r2SCAN run on TiSi in Pnma, dissolved Ag, rich limits set by the pure elements or spontaneous vacancies, ignoring other compounds (remark: not checked against measurements) finished: activation energy for interstitial diffusion at equilibrium under Ti-rich conditions, referenced to the most stable site = 6.01 eV, activation energy for interstitial diffusion at equilibrium under Si-rich conditions, referenced to the most stable site = 4.99 eV